First-principles data

Compound & Case & Method & Remark & Result \\
\hline
hydroxylated m-HfO$_{2}$(-111) with terminal and bridging OH coverages of 2.3 and 2.3 nm⁻² & Cl atom (bonded to Nb, and to Hf of the surface; Cl-Nb 2.51 Å, Cl-surface Hf 2.61 Å) of intact adsorbed NbCl5, adsorbed at a surface density of 0.76 × 10¹⁴ per cm² & r²SCAN+rVV10 & a bond of the surface opens & vertical position with respect to the top non-H surface atom prior to adsorption 1.0 angstrom \\
(101) surface of α-cristobalite SiO$_{2}$ with 4.9 Q³ silanols/nm² & band of the bend of OH bonded to Si (the lower in wavenumber of 2 such; 2 modes per cell) at the reacting site before the step O-Ru(C5H5)* + HCOOH → O-Ru(O2CH)* + CpH (earlier: RuCp2 binds at O-H and loses Cp as CpH), computational cell 1.6 nm² in area & r²SCAN+rVV10 & not checked against measurements & infrared intensity per cell for polarization perpendicular to the surface 11 km/mol \\